DFT results

| Formula | Symmetry | Theory | Result |
|---|---|---|---|
| HgZn₅Te₆ (mercury zinc telluride) | Cm | DFT (LDA) | E_f -0.37 eV atom⁻¹ |
| LiAgGeS₃ | P2₁ | PBE+D3(BJ) | calculated bandgap energy 1.59 eV |